DFT results

Calculations on a dilute Ni solute in β-Ta (space group P42/mnm) with GGA-PBEsol yield a solution energy of Ni on the Ta site of -0.44 eV, a Ta-site substitutional solution enthalpy of Ni at solute saturation of 0.33 eV and a ΔV per Ni-for-Ta substitution of -8.6 Å^3.